Calculated properties

* free-standing ZrO2 slab (parent phase: polar orthorhombic Pca21, orientation: (011), cation layers: 6), P along [001], double-sided H2O adsorption (3 per face) with 1 H⁺ removed at P+ and re-adsorbed at P−, all per 38 Å² cell: r2SCAN+rVV10 (remark: not checked against measurements; the bare film is only metastable; some molecules are loosely bound and turn easily; sensitive to the arrangement of H) shift in bulk-based ionization potential from the bare-slab value (averaged over both surfaces) -0.02 eV
* aqueous cleavage of the Si-O bond of Si(CH3)(OH)2-OSiH3 (a cluster model of a low-k organosilicate) by water (helped by F⁻), 3 additional explicit H₂O, etchant at 1 mol L⁻¹, associative reaction path: ωB97M-V/SMD//B3LYP-D4 (remark: this method missed its lab check) free energy of activation ΔG_act (25 °C, max. rise from reactants or any prior minimum) 85.8 kJ/mol, log10 of the Eyring rate constant per bond (s⁻¹) at 25 °C and 1 M etchant -2.2, log10 of the bimolecular Eyring rate constant per bond (L mol⁻¹ s⁻¹, 25 °C, dilute limit) -2.2
* surface CH3C(C)NCCHN splitting into CH3C(C)NC and HCN, all adsorbed, on Al/Co-terminated CoAl(110) precovered with 2.2 I per nm², lateral cell area: 0.91 nm²: rev-vdW-DF2 (remark: this method missed its lab check on clean surfaces' barriers; the barrier may be too high, as the path starts above the reactants' lowest state; the program warned about an electronic state) transition-state energy relative to the adsorbed reactant 1.41 eV, activation energy of the reverse reaction from the separately adsorbed products 1.95 eV, ΔE_TS relative to the clean surface (gas-phase reference for both) 0.10 eV
* surface reaction Ti(N(CH3)2)4(a) → Ti(N(CH3)2)3(a) + N(CH3)2(a) on Si-terminated C54-TiSi2(111) with a preadsorbed H density of 13.2 nm⁻², lateral cell area: 1.82 nm²: r2SCAN+rVV10//rev-vdW-DF2 (remark: the same calculation in rev-vdW-DF2 missed its lab check on clean surfaces' barriers; the layer has a lower arrangement that the search missed; the surface itself rearranges; counts from the reactant's rearranged layer; the top may be too high, as its layer is in a higher form than the reactant's; the search may have missed a lower arrangement of the layer; may include a further rebuilding of the surface) ΔE_TS relative to the clean surface (gas-phase reference for both) 1.30 eV
* amorphous oxide with a metal composition of In:Ga:Zn = 3:2:1, In atom (bonded to 6 O; 3.66 Å from the defect) at an O vacancy holding one H (charge +1; as H on metal; the missing O was bonded to 2 In, 1 Ga and 1 Zn; nearest metals Ga at 1.8 Å, Zn at 2.1 Å, In at 2.2 Å, In at 2.5 Å and In at 3.4 Å): LAK on r2SCAN geometries (remark: such values missed their lab check, which had only other elements; a learned potential made the glass) ¹¹⁵In quadrupolar coupling constant C_Q 258 MHz
* wurtzite GaN [#186], Ca-on-Ga substitution, charge +1, spin 1, about Cs symmetry, nucleus: Ca with 4 N at 2.19 to 2.26 Å, part of the defect, 2.26 Å from the atom with the most spin: r2SCAN on HSE06 geometries (remark: the sign means little, as η is near 1) C_Q(⁴³Ca) -2.51 MHz
* silver interstitial in amorphous Al3O3N, net charge -1, mean of per-cell minimum-energy sites: r2SCAN (remark: this method missed its lab check; a learned potential made the glass) shortest Ag–X distance (X = any atom) 2.33 Å
* Sr adatom on free-standing h-BN monolayer containing a four-atom nanopore (one N and its three nearest neighbours) with one H attached to each of its 6 rim atoms: HSE06+rVV10 on r2SCAN+rVV10 geometries (remark: not checked against measurements) penetration barrier through the sheet from the landing site 1.73 eV
* amorphous In-Ga mixed oxide with a molar In-to-Ga ratio of 2:1, O atom (bonded to 1 In and 2 Ga at 1.84 to 2.25 Å), sample 4, generated by quenching, no defect introduced: LAK on r2SCAN geometries (remark: such values missed their lab check; a learned potential made the glass) ¹⁷O quadrupolar coupling constant C_Q 4.49 MHz
* Ir(CH2CHCH2)(CO)3/O2 thermal ALD process for Ir on Ir(100), doses: 10 Pa for 2 s then 100 Pa for 10 s, with 5 s purges: a mean-field microkinetic model on RPBE//rev-vdW-DF2 (worse than guessing on published processes) (remark: this model missed its lab check; the precursor already loosens a ligand as it lands; the model has no sink for the precursor's carbon, so any that stays limits growth; etching; that may be false, as this functional puts deposition too far uphill; etching may be this functional's error) net areal density of Ir atoms added per cycle at 200 °C -1.2e+07 atoms/nm², net areal density of Ir atoms added per cycle at 300 °C -8.8e+06 atoms/nm², net areal density of Ir atoms added per cycle at 400 °C -6.5e+06 atoms/nm²
* Si-decorated Σ9 (114)[1-10] symmetric tilt grain boundary in fcc Cu, solute coverage 0.92 atoms/nm²: PBEsol (remark: the same calculation in r2SCAN missed its lab check; a lower structure may exist) minimum segregation energy over all sites, relative to the most stable bulk Cu site (negative if bound) -0.12 eV
* layered hexagonal phase of Al0.75Sc0.25N containing zinc at 4.17% and hafnium at 4.17% of the cation sites, constrained to stay flat, 0 GPa, Al32Sc12Hf2Zn2N48 quasirandom supercell, single configuration: r2SCAN+rVV10 (remark: not checked against measurements) energy difference from the wurtzite phase, E − E_wurtzite 94.0 meV per formula unit